formula & symmetry & case & method & average lateral strain [%] \\
\hline
rhombohedral CoZnO3 & R-3 & +0.5% uniaxial strain along [0001] & PBEsol & -0.126 \\
dhcp Au & - & +0.75% uniaxial strain along [0001] & PBEsol & -0.294 \\
rhombohedral MgFeO2 & R-3m & +2% uniaxial strain along [1-100] & PBE & -0.531 \\
Hf3ZrO8 & P-42m & +2% uniaxial strain along [001] & PBEsol & -0.209 \\